Simulation summary

| compound | symmetry | functional | remark | net spin moment [Bohr magnetons per atom] |
|---|---|---|---|---|
| LaHfSbO₅ | No. 3 | r2SCAN+rVV10 | - | 0.00 |
| HfAl₃Si | No. 137 | DFT-r2SCAN | - | 0.00 |
| CaCeEuYBi₂Au₂O₁₂ | No. 1 | DFT-r2SCAN | the magnetic order is undecided | 0.00 |
| AlWO₅ | No. 20 | HSE06+D3 | - | 0.00 |
| silicon monoxide | No. 53 | r2SCAN+rVV10 | - | 0.00 |
| B3AsO6 | R3 | r2SCAN+rVV10 | - | 0.00 |
| Hf5Zn4 | I4/mmm | DFT-r2SCAN | - | 0.00 |
| Li5MgAl3TiF20 | Cmm2 | DFT-r2SCAN | - | 0.00 |
| Cu₃AlTe₄ | No. 121 | BEEF-vdW | - | 0.00 |
| ZrMo₂O₅ | No. 12 | DFT-r2SCAN | the magnetic order is undecided | 0.07 |
| CoNiCu₃ | No. 160 | DFT-r2SCAN | the magnetic order is undecided | 0.50 |
| Fe2F7 | R-3 | r2SCAN+U | - | 0.14 |